Within r²SCAN+rVV10, a B2 strontium telluride(110) slab is found to have a surface formation energy of 0.52 J/m².
The (001) surface of Er2Y2Fe2NiCuC4 (P-4m2) was studied in r2SCAN meta-GGA, where its surface formation energy equals 2.10 J/m².
Within r²SCAN+rVV10, a MgAgIn3Bi4(221) slab (P-43m) is found to have a surface formation energy of 0.48 J/m².
Within r²SCAN+rVV10, the (12-32) surface of Na3SbTeSe3 (R3m) is found to have a surface formation energy of 0.39 J/m².
Within r2SCAN meta-GGA, a Li6SrLa4V8O24(010) slab (P2) (remark: may be polar) is found to have a surface formation energy of 0.94 J/m².
The (112) facet of copper(I) vanadate (Cu3VO4) (I-42m) was studied in r²SCAN+U+rVV10, where its surface formation energy equals 0.68 J/m².
Within r²SCAN+rVV10, a CaPbMgSnTe4(100) slab (Pmmm) is found to have a surface formation energy of 0.37 J/m².
Within r²SCAN+rVV10, an alpha-aluminum arsenate(01-12) slab is found to have a surface formation energy of 0.98 J/m².
Within r2SCAN meta-GGA, a FeIr3(10-10) slab (P63/mmc) is found to have a surface formation energy of 2.47 J/m².
a SrSn2(0001) slab (P-3m1) was studied in r2SCAN meta-GGA, where its surface formation energy equals 0.69 J/m².
The (2-1-13) surface of Li2RuNbO6 (R3) was studied in r2SCAN meta-GGA, where its surface formation energy equals 1.28 J/m².
Within r2SCAN meta-GGA, a Zr3TaOs3Si2(30-31) slab (P-62m) (remark: perhaps lowered by a distortion) is found to have a surface formation energy of 2.58 J/m².
Within r2SCAN meta-GGA, the (111) surface of RuOs2O6 (Pnnm) is found to have a surface formation energy of 1.69 J/m².
Within r2SCAN meta-GGA, a Li4MoO5(001) slab (P-1) (remark: may be polar) is found to have a surface formation energy of 0.95 J/m².
The (013) surface of Ag2TaSbO6 (Imma) was studied in r2SCAN meta-GGA (remark: may be polar), where its surface formation energy equals 1.10 J/m².
a W4Al(100) slab (I4/m) was studied in r2SCAN meta-GGA, where its surface formation energy equals 3.31 J/m².